Relaxed structures from a DFT study of Co substituting for Ti at the coincidence interface of C54 TiSi2(001) with Ta-terminated WC-type TaN(0001)

They can include metastable forms and reference structures, such as a clean host or a free molecule. Learned potentials proposed many of the starting structures, and made any amorphous part.

A periodic cell (CoN57Si84Ta76Ti41, net moment 1 μB), relaxed in r2SCAN with the first 59 atoms held:
259
Lattice="11.873 4.1324 0 2.3153 12.3972 0 0.4343 0.3208 24.1686" pbc="T T T"
Si 9.677 5.184 0.043
Si 1.862 6.778 0.019
Si 11.534 9.243 0.044
Si 6.886 9.517 0.03
Si 9.254 13.651 0
Si 4.654 2.365 0.056
Si 4.646 5.151 0.074
Si 6.914 6.719 0.055
Si 11.966 6.687 0.053
Ti 7.105 4.066 0.214
Ti 4.449 7.797 0.209
Si 2.211 9.549 0.192
Ti 6.93 12.13 0.25
Si 11.642 14.684 0.176
Ti 2.358 3.856 0.275
Ti 9.185 8.05 0.252
Ti 11.47 12.011 0.262
Ti 2.332 12.211 0.251
Si 2.337 1.17 0.476
Si 9.191 10.695 0.472
N 4.454 2.196 20.539
N 1.575 2.393 20.547
N 8.96 4.377 20.502
N 6.085 4.59 20.497
N 3.201 4.788 20.518
N 10.556 6.762 20.51
N 7.686 6.989 20.485
N 4.837 7.207 20.481
N 1.982 7.398 20.511
N 12.201 9.172 20.499
N 9.325 9.377 20.541
N 6.466 9.595 20.469
N 3.54 9.807 20.475
N 8.063 11.978 20.526
N 5.159 12.203 20.525
N 12.563 14.166 20.527
N 9.671 14.342 20.477
N 14.159 16.542 20.509
N 10.945 11.767 20.552
Ta 7.452 3.585 21.884
Ta 4.952 8.907 21.865
Ta 6.556 11.261 21.943
Ta 8.157 13.649 21.947
Ta 4.6 3.892 22.011
Ta 1.677 4.059 21.974
Ta 11.893 5.793 21.985
Ta 8.993 6.063 21.969
Ta 6.201 6.26 21.992
Ta 3.402 6.442 21.974
Ta 10.73 8.451 21.969
Ta 7.803 8.623 21.984
Ta 2.095 9.028 22.011
Ta 12.369 10.837 21.98
Ta 3.634 11.432 21.972
Ta 11.091 13.462 21.982
Ta 12.641 15.888 22.016
Ta 2.965 1.464 22.104
Ta 9.436 11.041 22.095
Si 5.025 10.939 24.163
Ti 3.347 5.893 2.214
Ti 8.17 5.893 2.204
Si 8.232 3.145 2.301
Si 0.96 4.522 2.3
Si 5.736 4.483 2.274
Si 10.526 4.47 2.311
Si 5.783 7.294 2.279
Si 10.554 7.268 2.265
Si 3.274 8.629 2.3
Ti 5.705 10.016 2.278
Si 12.844 11.439 2.329
Ti 8.117 14.159 2.294
Ti 1.012 1.79 2.398
Si 3.472 3.122 2.373
Si 8.039 8.66 2.356
Ti 10.497 9.991 2.389
Si 3.406 11.419 2.381
Si 8.077 11.43 2.415
Si 5.747 12.751 2.418
Si 10.423 12.758 2.404
Ti 12.85 14.154 2.377
Si 5.842 3.149 4.433
Si 3.333 4.515 4.437
Si 8.121 4.501 4.417
Ti 5.756 5.871 4.415
Ti 10.527 5.877 4.437
Si 8.186 7.247 4.415
Si 3.395 7.258 4.426
Si 5.686 8.602 4.418
Ti 3.402 1.758 4.502
Si 1.052 3.179 4.51
Si 10.472 8.576 4.485
Ti 3.354 9.993 4.47
Ti 8.114 10.004 4.481
Ti 12.873 10.01 4.483
Si 5.746 11.367 4.462
Si 10.525 11.392 4.489
Si 3.309 12.755 4.479
Si 8.087 12.79 4.477
Si 12.839 12.753 4.504
Ti 10.489 14.167 4.484
Si 12.876 15.54 4.489
Ti 4.572 3.76 6.535
Si 4.521 6.533 6.544
Ti 6.924 7.914 6.531
Si 2.144 2.405 6.638
Ti 9.313 3.785 6.609
Si 6.959 5.147 6.559
Si 11.737 5.202 6.594
Si 9.266 6.481 6.572
Ti 2.184 7.876 6.626
Si 4.578 9.285 6.575
Si 9.339 9.304 6.572
Si 2.129 10.661 6.595
Si 6.888 10.686 6.554
Si 11.645 10.657 6.632
Ti 9.293 12.045 6.574
Ti 4.534 12.052 6.559
Si 6.941 13.423 6.585
Si 11.697 13.431 6.619
Si 9.224 14.778 6.612
Si 2.224 5.135 6.651
Ti 11.67 7.917 6.65
Si 4.601 5.146 8.563
Si 6.915 6.535 8.608
Si 6.925 9.332 8.615
Si 2.283 0.994 8.7
Si 4.5 2.37 8.666
Ti 9.341 7.885 8.662
Si 2.239 9.321 8.716
Si 4.549 10.653 8.656
Si 9.271 10.658 8.668
Ti 6.933 12.033 8.726
Si 9.41 13.377 8.719
Ti 13.989 16.204 8.707
Ti 6.949 3.747 8.771
Si 9.331 5.141 8.817
Si 2.193 6.432 8.839
Si 11.641 6.502 8.796
Ti 4.56 7.909 8.762
Si 11.742 9.342 8.808
Ti 11.773 12.021 8.777
Si 11.592 14.771 8.771
Ti 2.202 3.746 8.878
Co 8.042 13.995 10.327
Si 7.942 8.453 10.564
Si 3.437 11.418 10.627
Ti 1.212 1.681 10.825
Ti 3.848 5.657 10.801
Ti 7.823 5.805 10.796
Ti 10.17 9.797 10.819
Ti 5.832 10.083 10.801
Ti 12.858 14.165 10.849
Si 12.349 8.402 11.038
Si 8.229 11.755 11.049
Si 5.973 12.768 11.044
Si 3.636 2.923 11.061
Si 10.705 4.534 11.064
Si 10.173 7.092 11.06
Si 1.6 7.305 11.064
Si 5.716 7.51 11.094
Si 3.517 8.798 11.079
Si 10.153 14.696 11.104
Si 5.969 3.839 11.169
Si 11.087 12.112 11.202
Ta 7.824 8.666 13.137
Ta 8.164 13.74 13.094
Ta 3.692 11.486 13.166
Ta 2.945 1.511 13.276
Ta 7.459 3.715 13.337
Ta 4.541 3.933 13.327
Ta 1.747 4.071 13.261
Ta 11.925 5.823 13.268
Ta 9.097 6.038 13.269
Ta 6.164 6.232 13.263
Ta 3.262 6.539 13.285
Ta 10.717 8.442 13.281
Ta 4.958 8.892 13.3
Ta 2.044 9.093 13.302
Ta 12.292 10.828 13.276
Ta 9.466 11.105 13.259
Ta 6.571 11.31 13.278
Ta 11.064 13.519 13.321
Ta 12.635 15.831 13.316
N 4.466 2.221 14.721
N 1.578 2.429 14.735
N 10.575 6.789 14.749
N 7.7 7.003 14.699
N 4.816 7.214 14.736
N 12.213 9.155 14.739
N 9.315 9.398 14.688
N 6.457 9.618 14.704
N 3.553 9.835 14.727
N 8.063 12.032 14.702
N 5.165 12.222 14.714
N 9.65 14.407 14.735
N 14.166 16.562 14.722
N 8.968 4.396 14.777
N 6.071 4.608 14.77
N 3.19 4.846 14.759
N 1.912 7.435 14.768
N 10.939 11.795 14.75
N 12.555 14.172 14.777
Ta 7.823 8.667 16.138
Ta 8.164 13.668 16.147
Ta 2.969 1.485 16.175
Ta 7.464 3.66 16.187
Ta 4.579 3.876 16.19
Ta 1.699 4.093 16.18
Ta 11.962 5.834 16.174
Ta 9.08 6.059 16.174
Ta 6.203 6.277 16.168
Ta 3.317 6.49 16.183
Ta 10.695 8.447 16.172
Ta 4.943 8.884 16.162
Ta 2.057 9.098 16.187
Ta 12.311 10.834 16.185
Ta 9.432 11.059 16.165
Ta 6.559 11.277 16.154
Ta 3.674 11.492 16.156
Ta 11.043 13.447 16.191
Ta 12.665 15.842 16.19
N 4.465 2.2 17.627
N 1.587 2.419 17.633
N 8.967 4.382 17.628
N 6.081 4.599 17.627
N 3.199 4.812 17.632
N 10.58 6.776 17.625
N 7.701 6.998 17.612
N 4.823 7.209 17.614
N 1.94 7.424 17.632
N 12.196 9.165 17.631
N 9.317 9.389 17.616
N 6.446 9.606 17.602
N 3.558 9.824 17.613
N 10.93 11.771 17.633
N 8.056 11.995 17.614
N 5.17 12.214 17.62
N 12.551 14.167 17.636
N 9.66 14.379 17.622
N 14.166 16.561 17.625
Ta 4.943 8.875 19.044
Ta 2.965 1.473 19.097
Ta 7.465 3.645 19.062
Ta 4.581 3.861 19.082
Ta 1.702 4.08 19.084
Ta 11.956 5.826 19.081
Ta 9.081 6.045 19.07
Ta 6.2 6.261 19.061
Ta 3.326 6.471 19.074
Ta 10.696 8.44 19.076
Ta 7.824 8.662 19.057
Ta 2.059 9.088 19.078
Ta 12.318 10.827 19.083
Ta 9.44 11.045 19.092
Ta 6.557 11.267 19.061
Ta 3.671 11.484 19.066
Ta 11.052 13.43 19.081
Ta 8.165 13.648 19.068
Ta 12.663 15.828 19.082

A periodic cell (CoN57Si84Ta76Ti41, net moment 1.1 μB), relaxed in r2SCAN with the first 59 atoms held:
259
Lattice="11.873 4.1324 0 2.3153 12.3972 0 0.4343 0.3208 24.1686" pbc="T T T"
Si 9.677 5.184 0.043
Si 1.862 6.778 0.019
Si 11.534 9.243 0.044
Si 6.886 9.517 0.03
Si 9.254 13.651 0
Si 4.654 2.365 0.056
Si 4.646 5.151 0.074
Si 6.914 6.719 0.055
Si 11.966 6.687 0.053
Ti 7.105 4.066 0.214
Ti 4.449 7.797 0.209
Si 2.211 9.549 0.192
Ti 6.93 12.13 0.25
Si 11.642 14.684 0.176
Ti 2.358 3.856 0.275
Ti 9.185 8.05 0.252
Ti 11.47 12.011 0.262
Ti 2.332 12.211 0.251
Si 2.337 1.17 0.476
Si 9.191 10.695 0.472
N 4.454 2.196 20.539
N 1.575 2.393 20.547
N 8.96 4.377 20.502
N 6.085 4.59 20.497
N 3.201 4.788 20.518
N 10.556 6.762 20.51
N 7.686 6.989 20.485
N 4.837 7.207 20.481
N 1.982 7.398 20.511
N 12.201 9.172 20.499
N 9.325 9.377 20.541
N 6.466 9.595 20.469
N 3.54 9.807 20.475
N 8.063 11.978 20.526
N 5.159 12.203 20.525
N 12.563 14.166 20.527
N 9.671 14.342 20.477
N 14.159 16.542 20.509
N 10.945 11.767 20.552
Ta 7.452 3.585 21.884
Ta 4.952 8.907 21.865
Ta 6.556 11.261 21.943
Ta 8.157 13.649 21.947
Ta 4.6 3.892 22.011
Ta 1.677 4.059 21.974
Ta 11.893 5.793 21.985
Ta 8.993 6.063 21.969
Ta 6.201 6.26 21.992
Ta 3.402 6.442 21.974
Ta 10.73 8.451 21.969
Ta 7.803 8.623 21.984
Ta 2.095 9.028 22.011
Ta 12.369 10.837 21.98
Ta 3.634 11.432 21.972
Ta 11.091 13.462 21.982
Ta 12.641 15.888 22.016
Ta 2.965 1.464 22.104
Ta 9.436 11.041 22.095
Si 5.025 10.939 24.163
Ti 3.359 5.928 2.218
Ti 8.182 5.936 2.211
Si 8.25 3.192 2.311
Si 5.751 4.527 2.295
Si 10.541 4.516 2.311
Si 0.975 4.562 2.296
Si 5.793 7.33 2.287
Si 10.564 7.314 2.269
Si 3.291 8.664 2.301
Ti 5.723 10.06 2.283
Si 12.859 11.487 2.326
Ti 8.131 14.207 2.315
Ti 1.026 1.832 2.396
Si 3.486 3.165 2.385
Si 8.055 8.709 2.362
Ti 10.513 10.043 2.396
Si 3.422 11.463 2.38
Si 8.103 11.483 2.425
Si 5.763 12.794 2.427
Si 10.433 12.809 2.414
Ti 12.866 14.199 2.375
Si 8.117 4.559 4.44
Ti 10.535 5.936 4.437
Si 3.418 7.305 4.431
Si 8.192 7.305 4.423
Si 5.702 8.654 4.423
Si 1.01 0.412 4.478
Ti 3.42 1.81 4.517
Si 1.063 3.233 4.497
Si 5.843 3.213 4.486
Si 3.361 4.558 4.452
Ti 5.769 5.929 4.451
Si 10.471 8.642 4.491
Ti 3.362 10.044 4.46
Ti 8.114 10.059 4.5
Ti 12.874 10.067 4.47
Si 5.766 11.422 4.478
Si 10.512 11.459 4.509
Si 8.081 12.841 4.518
Si 12.833 12.812 4.495
Ti 10.484 14.231 4.502
Si 12.876 15.597 4.484
Ti 6.94 7.998 6.539
Si 2.171 2.495 6.621
Ti 4.579 3.873 6.62
Ti 9.345 3.878 6.621
Si 2.244 5.241 6.617
Si 7 5.252 6.625
Si 11.749 5.296 6.581
Si 4.522 6.598 6.603
Si 9.28 6.575 6.572
Ti 2.198 7.97 6.597
Ti 11.697 8.007 6.632
Si 4.598 9.36 6.557
Si 9.354 9.399 6.598
Si 11.66 10.748 6.622
Si 2.157 10.754 6.568
Si 6.913 10.78 6.599
Ti 4.561 12.146 6.57
Ti 9.309 12.162 6.634
Si 11.707 13.517 6.617
Si 6.977 13.555 6.643
Si 6.931 2.497 6.675
Si 6.934 9.388 8.649
Si 4.591 10.726 8.635
Si 2.301 1.124 8.694
Si 6.848 6.663 8.675
Ti 9.344 7.971 8.688
Si 2.232 9.414 8.658
Si 9.254 10.742 8.718
Ti 14.029 16.299 8.662
Si 4.548 2.49 8.798
Ti 2.162 3.858 8.803
Si 9.376 5.242 8.818
Si 4.6 5.276 8.763
Si 2.101 6.552 8.757
Si 11.666 6.609 8.783
Ti 4.542 8.025 8.767
Si 11.705 9.417 8.771
Ti 11.745 12.126 8.766
Ti 6.95 12.152 8.786
Si 9.394 13.524 8.826
Si 11.653 14.861 8.77
Ti 6.964 3.896 8.881
Co 3.286 5.776 10.56
Si 8.014 8.606 10.615
Si 3.487 11.548 10.57
Ti 1.191 1.839 10.818
Ti 7.932 6.011 10.815
Ti 10.317 9.931 10.83
Ti 5.803 10.045 10.818
Ti 13.011 14.262 10.819
Ti 8.212 14.462 10.879
Si 8.509 3.186 11.039
Si 3.407 3.282 11.005
Si 10.813 4.615 11.032
Si 5.627 4.706 11.042
Si 10.34 7.189 11.041
Si 13.318 11.566 10.983
Si 10.574 12.561 10.973
Si 5.776 12.702 11.031
Si 5.236 7.247 11.109
Si 12.715 8.96 11.053
Si 3.459 9.13 11.129
Si 8.106 11.64 11.084
Ta 3.664 11.441 13.129
Ta 2.993 1.51 13.23
Ta 3.331 6.47 13.191
Ta 7.836 8.658 13.154
Ta 12.305 10.778 13.232
Ta 7.39 3.669 13.287
Ta 4.598 3.845 13.279
Ta 1.782 4.031 13.275
Ta 11.934 5.793 13.279
Ta 9.112 6.046 13.259
Ta 6.227 6.231 13.27
Ta 10.752 8.434 13.269
Ta 4.947 8.846 13.298
Ta 2.001 9.028 13.286
Ta 9.468 11.072 13.265
Ta 6.542 11.261 13.296
Ta 11.022 13.518 13.253
Ta 12.602 15.799 13.263
Ta 8.16 13.59 13.361
N 1.581 2.394 14.732
N 8.948 4.367 14.736
N 3.22 4.811 14.74
N 10.584 6.776 14.744
N 7.717 6.985 14.701
N 4.818 7.18 14.722
N 1.947 7.385 14.723
N 12.233 9.141 14.731
N 9.332 9.376 14.697
N 6.451 9.586 14.711
N 3.547 9.807 14.705
N 10.945 11.774 14.722
N 5.153 12.204 14.699
N 12.545 14.146 14.741
N 14.154 16.525 14.699
N 4.475 2.192 14.756
N 6.077 4.596 14.76
N 8.053 11.953 14.771
N 9.654 14.383 14.757
Ta 7.828 8.648 16.144
Ta 3.667 11.47 16.14
Ta 2.965 1.462 16.172
Ta 7.468 3.644 16.177
Ta 4.583 3.86 16.185
Ta 1.71 4.074 16.174
Ta 11.962 5.813 16.168
Ta 9.084 6.04 16.163
Ta 6.205 6.26 16.166
Ta 3.325 6.467 16.157
Ta 10.706 8.429 16.167
Ta 4.94 8.861 16.154
Ta 2.059 9.075 16.165
Ta 12.322 10.818 16.164
Ta 9.441 11.032 16.175
Ta 6.551 11.25 16.169
Ta 11.049 13.425 16.175
Ta 8.165 13.642 16.194
Ta 12.661 15.819 16.167
N 4.461 2.188 17.636
N 1.588 2.404 17.63
N 8.969 4.368 17.617
N 6.084 4.586 17.622
N 3.205 4.8 17.625
N 10.583 6.762 17.62
N 7.706 6.984 17.611
N 4.822 7.195 17.608
N 1.946 7.409 17.618
N 12.203 9.153 17.623
N 9.323 9.373 17.619
N 6.444 9.589 17.605
N 3.554 9.809 17.603
N 10.938 11.758 17.626
N 8.056 11.973 17.629
N 5.164 12.199 17.617
N 12.552 14.153 17.622
N 9.669 14.367 17.627
N 14.162 16.544 17.614
Ta 4.942 8.866 19.041
Ta 2.963 1.465 19.097
Ta 7.467 3.639 19.059
Ta 4.582 3.855 19.081
Ta 1.704 4.074 19.08
Ta 11.956 5.817 19.077
Ta 9.082 6.038 19.066
Ta 6.201 6.254 19.059
Ta 3.327 6.464 19.066
Ta 10.7 8.432 19.074
Ta 7.826 8.654 19.059
Ta 2.06 9.08 19.069
Ta 12.322 10.82 19.076
Ta 9.444 11.037 19.095
Ta 6.555 11.259 19.066
Ta 3.669 11.475 19.061
Ta 11.055 13.423 19.077
Ta 8.167 13.641 19.078
Ta 12.663 15.82 19.073

A periodic cell (CoN57Si84Ta76Ti41, net moment 1.6 μB), relaxed in r2SCAN with the first 59 atoms held:
259
Lattice="11.873 4.1324 0 2.3153 12.3972 0 0.4343 0.3208 24.1686" pbc="T T T"
Si 9.677 5.184 0.043
Si 1.862 6.778 0.019
Si 11.534 9.243 0.044
Si 6.886 9.517 0.03
Si 9.254 13.651 0
Si 4.654 2.365 0.056
Si 4.646 5.151 0.074
Si 6.914 6.719 0.055
Si 11.966 6.687 0.053
Ti 7.105 4.066 0.214
Ti 4.449 7.797 0.209
Si 2.211 9.549 0.192
Ti 6.93 12.13 0.25
Si 11.642 14.684 0.176
Ti 2.358 3.856 0.275
Ti 9.185 8.05 0.252
Ti 11.47 12.011 0.262
Ti 2.332 12.211 0.251
Si 2.337 1.17 0.476
Si 9.191 10.695 0.472
N 4.454 2.196 20.539
N 1.575 2.393 20.547
N 8.96 4.377 20.502
N 6.085 4.59 20.497
N 3.201 4.788 20.518
N 10.556 6.762 20.51
N 7.686 6.989 20.485
N 4.837 7.207 20.481
N 1.982 7.398 20.511
N 12.201 9.172 20.499
N 9.325 9.377 20.541
N 6.466 9.595 20.469
N 3.54 9.807 20.475
N 8.063 11.978 20.526
N 5.159 12.203 20.525
N 12.563 14.166 20.527
N 9.671 14.342 20.477
N 14.159 16.542 20.509
N 10.945 11.767 20.552
Ta 7.452 3.585 21.884
Ta 4.952 8.907 21.865
Ta 6.556 11.261 21.943
Ta 8.157 13.649 21.947
Ta 4.6 3.892 22.011
Ta 1.677 4.059 21.974
Ta 11.893 5.793 21.985
Ta 8.993 6.063 21.969
Ta 6.201 6.26 21.992
Ta 3.402 6.442 21.974
Ta 10.73 8.451 21.969
Ta 7.803 8.623 21.984
Ta 2.095 9.028 22.011
Ta 12.369 10.837 21.98
Ta 3.634 11.432 21.972
Ta 11.091 13.462 21.982
Ta 12.641 15.888 22.016
Ta 2.965 1.464 22.104
Ta 9.436 11.041 22.095
Si 5.025 10.939 24.163
Ti 3.348 5.921 2.218
Ti 8.174 5.931 2.212
Si 8.238 3.187 2.312
Si 5.739 4.524 2.292
Si 10.53 4.51 2.31
Si 0.962 4.551 2.293
Si 5.784 7.327 2.292
Si 10.554 7.306 2.272
Si 3.28 8.658 2.298
Ti 5.71 10.054 2.286
Si 12.848 11.479 2.323
Ti 8.119 14.201 2.314
Ti 1.016 1.824 2.398
Si 3.474 3.158 2.388
Si 8.042 8.703 2.36
Ti 10.502 10.033 2.396
Si 3.409 11.458 2.386
Si 8.091 11.474 2.425
Si 5.754 12.789 2.428
Si 10.42 12.8 2.406
Ti 12.854 14.194 2.373
Si 8.091 4.553 4.44
Ti 10.51 5.926 4.441
Si 3.392 7.295 4.433
Si 8.158 7.299 4.424
Si 5.665 8.65 4.433
Si 0.98 0.4 4.486
Ti 3.389 1.805 4.525
Si 1.042 3.225 4.504
Si 5.81 3.209 4.482
Si 3.33 4.555 4.456
Ti 5.742 5.923 4.452
Si 10.448 8.632 4.494
Ti 3.333 10.036 4.461
Ti 8.084 10.052 4.499
Ti 12.846 10.059 4.461
Si 5.727 11.419 4.484
Si 10.487 11.449 4.504
Si 8.053 12.831 4.513
Si 12.805 12.803 4.482
Ti 10.452 14.223 4.495
Si 12.849 15.588 4.484
Ti 6.901 7.981 6.545
Si 2.13 2.474 6.642
Ti 4.546 3.867 6.623
Ti 9.319 3.865 6.624
Si 2.199 5.245 6.613
Si 6.967 5.236 6.619
Si 11.724 5.291 6.595
Si 4.489 6.587 6.601
Si 9.25 6.567 6.57
Ti 2.155 7.966 6.591
Ti 11.667 7.991 6.641
Si 4.554 9.367 6.579
Si 9.312 9.38 6.598
Si 2.121 10.732 6.568
Si 11.628 10.718 6.602
Si 6.871 10.783 6.585
Ti 4.516 12.135 6.593
Ti 9.28 12.15 6.627
Si 6.945 13.543 6.649
Si 11.672 13.509 6.6
Si 6.892 2.495 6.65
Si 6.832 9.416 8.618
Si 6.801 6.633 8.679
Ti 9.277 7.958 8.684
Si 2.187 9.385 8.665
Si 4.483 10.739 8.69
Si 9.207 10.716 8.711
Ti 11.623 12.117 8.715
Ti 13.983 16.272 8.669
Si 2.283 1.101 8.758
Si 4.483 2.471 8.786
Ti 2.142 3.85 8.798
Si 4.541 5.278 8.782
Si 9.353 5.254 8.81
Si 2.064 6.598 8.754
Si 11.59 6.608 8.829
Ti 4.49 8.001 8.776
Si 11.674 9.383 8.79
Ti 6.893 12.137 8.79
Si 9.332 13.531 8.802
Si 11.628 14.836 8.759
Ti 6.948 3.869 8.866
Co 1.043 1.757 10.541
Si 7.923 8.71 10.558
Si 3.455 11.738 10.665
Ti 7.905 5.969 10.808
Ti 10.333 9.953 10.837
Ti 5.689 10.083 10.831
Ti 13.048 14.32 10.809
Ti 3.084 5.622 10.861
Si 12.803 11.633 10.916
Si 10.382 12.629 10.912
Ti 8.108 14.38 10.875
Si 3.198 2.994 11.011
Si 8.48 3.109 11.035
Si 5.643 4.639 11.007
Si 10.777 4.716 10.99
Si 12.444 8.265 11.012
Si 5.886 12.709 11.04
Si 5.65 7.443 11.058
Si 9.936 7.397 11.126
Si 3.366 8.459 11.097
Si 8.066 11.467 11.068
Ta 7.846 8.642 13.126
Ta 2.984 1.479 13.229
Ta 4.556 3.852 13.23
Ta 11.986 5.803 13.197
Ta 9.141 6.043 13.249
Ta 3.684 11.426 13.179
Ta 11.043 13.501 13.22
Ta 12.631 15.821 13.239
Ta 7.373 3.667 13.264
Ta 1.776 4.069 13.286
Ta 6.198 6.222 13.257
Ta 3.348 6.517 13.345
Ta 10.779 8.458 13.285
Ta 4.954 8.861 13.299
Ta 2.024 9.051 13.266
Ta 12.361 10.782 13.254
Ta 9.488 11.08 13.27
Ta 6.556 11.249 13.307
Ta 8.161 13.596 13.368
N 4.47 2.185 14.744
N 1.598 2.396 14.727
N 8.951 4.366 14.712
N 6.064 4.588 14.742
N 10.614 6.765 14.722
N 7.725 6.981 14.68
N 9.34 9.373 14.693
N 6.466 9.577 14.709
N 3.554 9.808 14.721
N 10.956 11.778 14.722
N 5.17 12.189 14.719
N 12.555 14.155 14.721
N 9.669 14.381 14.737
N 14.162 16.547 14.68
N 3.22 4.816 14.755
N 4.856 7.197 14.763
N 1.94 7.413 14.759
N 12.246 9.144 14.753
N 8.064 11.947 14.772
Ta 7.839 8.643 16.138
Ta 3.673 11.473 16.148
Ta 2.972 1.458 16.172
Ta 7.472 3.643 16.162
Ta 4.589 3.855 16.177
Ta 1.718 4.068 16.181
Ta 11.97 5.812 16.151
Ta 9.094 6.037 16.15
Ta 6.217 6.256 16.164
Ta 3.335 6.47 16.187
Ta 10.714 8.425 16.169
Ta 4.951 8.864 16.165
Ta 2.062 9.084 16.17
Ta 12.326 10.822 16.178
Ta 9.448 11.032 16.176
Ta 6.561 11.248 16.175
Ta 11.055 13.43 16.166
Ta 8.172 13.642 16.19
Ta 12.665 15.825 16.153
N 4.466 2.188 17.634
N 1.592 2.401 17.628
N 8.972 4.369 17.607
N 6.089 4.583 17.617
N 3.211 4.797 17.631
N 10.589 6.759 17.613
N 7.713 6.982 17.607
N 4.834 7.195 17.616
N 1.948 7.414 17.628
N 12.207 9.152 17.627
N 9.328 9.371 17.617
N 6.453 9.587 17.608
N 3.559 9.811 17.609
N 10.942 11.762 17.626
N 8.063 11.974 17.63
N 5.17 12.199 17.62
N 12.554 14.157 17.617
N 9.674 14.368 17.621
N 14.164 16.547 17.61
Ta 4.945 8.867 19.045
Ta 2.966 1.465 19.097
Ta 7.47 3.639 19.054
Ta 4.586 3.854 19.08
Ta 1.706 4.072 19.083
Ta 11.959 5.817 19.073
Ta 9.085 6.037 19.061
Ta 6.206 6.252 19.059
Ta 3.33 6.465 19.074
Ta 10.702 8.431 19.074
Ta 7.83 8.652 19.058
Ta 2.061 9.082 19.072
Ta 12.324 10.82 19.08
Ta 9.446 11.037 19.096
Ta 6.559 11.258 19.067
Ta 3.671 11.477 19.063
Ta 11.057 13.425 19.074
Ta 8.17 13.642 19.076
Ta 12.665 15.821 19.069
